DFT results

Crystal & System & Functional & Remark & Energy barrier relative to the adsorbed reactants [eV] & Saddle-point energy relative to the reactant asymptote [eV] \\
\hline
α-cristobalite SiO₂(101) with a single-silanol density of 4.9 nm⁻² & reaction La-O-H* + SiH(NMe2)3 → La-O-SiH(NMe2)2* + HNMe2 (next cycle's ligand exchange; following O-H* + LaCp3 → O-La(C5H5)2* + CpH and then O-La(C5H5)2* + H2O → O-La(C5H5)(OH)* + CpH and then O-La(C5H5)(OH)* + H2O → O-La(OH)2* + CpH; the grafted La is bonded to two O and two OH of the surface), 1.63 nm² cell & r2SCAN+rVV10 & this method missed its lab check on barriers; a higher saddle may lie on the way; the reference surface relaxed to a lower form; the starting fragment isn't quite the equation's & 0.55 & -0.90 \\